Simulation summary

Q: What does r2SCAN+rVV10 give for AgAuSnSe4 (Imma, orthorhombic)?
A: The Re ε_r at 633 nm wavelength is 4.1 and the optical dielectric constant (imaginary part, 633 nm) is 7.4.